Computed values

When adsorbed MoCl4 on Mo(111) is calculated with optB88-vdW//rev-vdW-DF2 (remark: the same calculation in rev-vdW-DF2 missed its lab check; some starts fell apart, so it may be short-lived), the adsorption energy (negative if bound) is -5.66 eV and the formation energy (against Mo(s), HCl(g) and H2(g)) is -6.46 eV. When Hf(NEt2)4 adsorbed on Si(100)-(2×1), with one H on each dimer atom (coverage 0.42 per nm², intact) is calculated with r2SCAN+rVV10 (remark: not checked against measurements), the adsorption energy (negative if bound) is -0.77 eV. When butanal adsorbed on 4H-SiC(0001), with one OH on each top Si atom (molecular adsorbate, areal density 1.02 nm⁻²) is calculated with rev-vdW-DF2//r2SCAN+rVV10 (remark: not checked against measurements; an idealized termination), the adsorption energy (negative if bound) is -0.42 eV. When H2 adsorbed on Ni/Si-terminated NiSi(111) precovered with 10.4 Si per nm² (1.16 nm² cell) is calculated with r2SCAN+rVV10//rev-vdW-DF2 (remark: the same calculation in rev-vdW-DF2 missed its lab check on clean surfaces), the adsorption energy (negative if bound) is -0.07 eV and the change in adsorption energy from the clean surface (positive if weaker) is -0.01 eV. We ran rev-vdW-DF2//r2SCAN+rVV10 on clean Cu2O(111) with adsorbed N2 (molecular adsorbate, areal density 0.81 nm⁻²) (remark: distant slab atoms move, so it may depend on the cell's size; the surface is metastable, as it has a lower form) and found that its adsorption energy (negative if bound) is -0.68 eV. When adsorbed RhCl(CO)2 on Rh(111) with preadsorbed Cl at 6.0 atoms/nm² (simulation cell of 1.01 nm² in the surface plane) is calculated with optB88-vdW//rev-vdW-DF2 (remark: the same calculation in rev-vdW-DF2 missed its lab check on clean surfaces; an adsorbed state may be short-lived), the adsorption energy (negative if bound) is -2.40 eV and the change in adsorption energy from the clean surface (positive if weaker) is 1.13 eV. We ran vdW-DF2 on CF2 adsorbed on the clean Si-Co-Si-terminated CoSi2(111) surface (molecular adsorbate, areal density 0.91 nm⁻²) (remark: not checked against measurements; at best metastable, as a reacted form is lower in r2SCAN+rVV10) and found that its adsorption energy (negative if bound) is -1.75 eV. When ZnEt2 adsorbed on β-Si3N4(0001) with 6.0 OH and 6.0 NH per nm² (molecular adsorbate, areal density 0.67 nm⁻²) is calculated with HSE06-D3//r2SCAN+rVV10 (remark: not checked against measurements; the surface is metastable, as it has a lower form), the adsorption energy (negative if bound) is -0.63 eV. We ran rev-vdW-DF2//r2SCAN+rVV10 on Zr(NMe2)4 adsorbed on chlorinated monoclinic HfO2(-111), with 2.3 terminal Cl and 6.9 bridging Cl per nm² (molecular adsorbate, areal density 0.76 nm⁻²) (remark: not checked against measurements) and found that its adsorption energy (negative if bound) is -0.67 eV. When adsorption system of HCl on hydroxylated TiO2(001) (anatase), 4.7 terminal OH nm^-2 (molecular adsorbate, areal density 0.78 nm⁻²) is calculated with rev-vdW-DF2//r2SCAN+rVV10 (remark: not checked against measurements; the real surface's reconstruction is left out), the adsorption energy (negative if bound) is -0.49 eV. We ran HSE06-D3//r2SCAN+rVV10 on BCl3 adsorbate on a hydroxylated In2O3(111) surface (bixbyite structure) with a bridging OH coverage of 3.4 per nm² (molecular adsorbate, areal density 0.56 nm⁻²) (remark: not checked against measurements) and found that its adsorption energy (negative if bound) is -2.60 eV. When Si0.5Ge0.5(100)-(2×1) with H-capped dimers (one H per dimer atom) and adsorbed TiF4 (molecular adsorbate, areal density 0.82 nm⁻²) is calculated with ωB97M-V//r2SCAN+rVV10 (remark: not checked against measurements; one random arrangement of the alloy), the adsorption energy (negative if bound) is -0.37 eV. When Si(OEt)4 adsorbed on Ge(100)-(2×1), with one H on each dimer atom (molecular adsorbate, areal density 0.78 nm⁻²) is calculated with rev-vdW-DF2//r2SCAN+rVV10 (remark: not checked against measurements), the adsorption energy (negative if bound) is -0.51 eV. When adsorption of Ru(acac)3 on bare Cu(111) (molecular adsorbate, areal density 0.67 nm⁻²) is calculated with rev-vdW-DF2 (remark: the same calculation in r2SCAN+rVV10 missed its lab check), the adsorption energy (negative if bound) is -0.81 eV. We ran RPA+rSE@PBEsol//r2SCAN+rVV10 on H2S precursor or reactant on an unpassivated monoclinic ZrO2(-111) surface (molecular adsorbate, areal density 0.75 nm⁻²) (remark: not checked against measurements; at best metastable, as a reacted form is lower in r2SCAN+rVV10) and found that its adsorption energy (negative if bound) is -0.83 eV. We ran vdW-DF2 on BuPO3H2 adsorbed on Ru(0001), with a quarter layer of O in hcp hollows (2×2) (coverage 0.57 per nm², intact) (remark: not checked against measurements) and found that its adsorption energy (negative if bound) is -1.68 eV. When atomic chlorine on the bare Ir(111) surface (at an adsorbate coverage of 0.98 per square nanometre) is calculated with vdW-DF2 (remark: the same calculation in r2SCAN+rVV10 missed its lab check), the adsorption energy (negative if bound) is -2.55 eV and the adsorption energy (against half a free Cl2 molecule) is -1.41 eV. When RuCpEt(CO)2 adsorbed on TiN(111), with a full layer of NH in the places of the next N (molecular adsorbate, areal density 1.08 nm⁻²) is calculated with rev-vdW-DF2 (remark: not checked against measurements; an idealized termination), the adsorption energy (negative if bound) is -0.62 eV. When pyridine adsorbed on amorphous SiO2 with 4.1 OH per nm² (molecular adsorbate, areal density 0.69 nm⁻²) is calculated with RPA+rSE@PBEsol//r2SCAN+rVV10 (remark: the same calculation in CCSD(T)-corrected RPA+rSE missed its lab check; one small patch, and a learned potential made the glass; the surface is metastable, as it has a lower form), the adsorption energy (negative if bound) is -1.13 eV. When PhSH adsorbed on Co(0001), with a full layer of H in fcc hollows (coverage 1.19 per nm², intact) is calculated with r2SCAN+rVV10 (remark: not checked against measurements), the adsorption energy (negative if bound) is -0.68 eV. When dimethylamine, (CH3)2NH, on the bare W (110) face (molecular adsorbate, areal density 0.88 nm⁻²) is calculated with r2SCAN+rVV10 (remark: this method missed its lab check), the adsorption energy (negative if bound) is -1.57 eV. When AlH(CH3)2* on Al/Ni-terminated NiAl(110) is calculated with RPBE//rev-vdW-DF2 (remark: the same calculation in rev-vdW-DF2 missed its lab check), the adsorption energy (negative if bound) is -1.06 eV and the formation energy (against Al(s), CH4(g) and H2(g)) is 0.75 eV. When RuO4 adsorbed on amorphous Al2O3 with 7.2 F per nm² (coverage 0.90 per nm², intact) is calculated with HSE06-D3//r2SCAN+rVV10 (remark: not checked against measurements; one small patch, and a learned potential made the glass; the surface is metastable, as it has a lower form), the adsorption energy (negative if bound) is -0.91 eV. When atomic Cl adsorbed on hydroxylated MgO(111), with 13.1 bridging OH per nm² (at an adsorbate coverage of 1.09 per square nanometre) is calculated with rev-vdW-DF2//r2SCAN+rVV10 (remark: not checked against measurements; the gap nearly closes, so it's sensitive to the cell and method), the adsorption energy (negative if bound) is -1.63 eV and the adsorption energy (against half a free Cl2 molecule) is -0.21 eV. We ran rev-vdW-DF2 on AlH2(EtCp) adsorbed on Al-terminated RuAl(100) (remark: this method missed its lab check) and found that its adsorption energy (negative if bound) is -2.63 eV and its formation energy (against Al(s), CH4(g) and H2(g)) is 5.09 eV. We ran RPBE//rev-vdW-DF2 on atomic I adsorbed on Ni-terminated δ-Ni2Si(100) (axes b < a < c) (remark: the same calculation in rev-vdW-DF2 missed its lab check) and found that its adsorption energy (negative if bound) is -2.54 eV and its formation energy (against HI(g) and H2(g)) is -1.50 eV. When (3-aminopropyl)triethoxysilane adsorbed on bare α-MoO3(010) (coverage 0.77 per nm², intact) is calculated with HSE06-D3//r2SCAN+rVV10 (remark: not checked against measurements), the adsorption energy (negative if bound) is -0.78 eV. When AlCl3 on the fluorinated (111) surface of bixbyite Y2O3 carrying 3.1 bridging F atoms per nm² (molecular adsorbate, areal density 0.52 nm⁻²) is calculated with RPA@PBEsol//r2SCAN+rVV10 (remark: not checked against measurements; counts from the monomer, though the vapour can be largely dimers), the adsorption energy (negative if bound) is -3.36 eV. We ran r2SCAN+rVV10//rev-vdW-DF2 on cyclo[CH2CH2CH2CH2CHCH]/Al3Ti(110) adsorption system (Al-terminated surface) (remark: the same calculation in rev-vdW-DF2 missed its lab check) and found that its adsorption energy (negative if bound) is -0.59 eV and its formation energy (against CH4(g) and H2(g)) is 5.32 eV. When methanol on the bare InP(110) surface (molecular adsorbate, areal density 0.68 nm⁻²) is calculated with RPBE-D3//r2SCAN+rVV10 (remark: the same calculation in r2SCAN+rVV10 missed its lab check), the adsorption energy (negative if bound) is -0.77 eV. We ran r2SCAN+rVV10//rev-vdW-DF2 on the Si-terminated HfSi(210) slab with HI adsorbed (bulk axes b < c < a) (remark: the same calculation in rev-vdW-DF2 missed its lab check) and found that its adsorption energy (negative if bound) is -0.78 eV. When SiH4 adsorbed on diamond(111), with one H on each top C atom (coverage 1.14 per nm², intact) is calculated with RPBE-D3//r2SCAN+rVV10 (remark: not checked against measurements), the adsorption energy (negative if bound) is -0.17 eV.